Simulation summary

| formula | symmetry | theory | 300 K resistivity of 8-nm-wide square nanowires calculated with the r²SCAN functional [μΩ·cm] |
|---|---|---|---|
| CeMg2Si2-type BaPd2As2 | - | r2SCAN | 37.3 |
| LaNiGa2 | C2/m | r2SCAN | 61.4 |